Computed values

PET-OMat-S (machine-learned potential) run on Cd2Co3O5 (I-4m2, no. 119) finished: elastic constant C44 = 36.52 GPa, Poisson's ratio (Hill average) = 0.388, longitudinal speed of sound in a polycrystal = 5.099 km/s, transverse speed of sound in a polycrystal = 2.182 km/s, elastic Debye temperature = 304.6 K
MACE-MPA-0 (machine-learned potential) run on InGaS3 (R3c) finished: elastic constant C44 = 4.66 GPa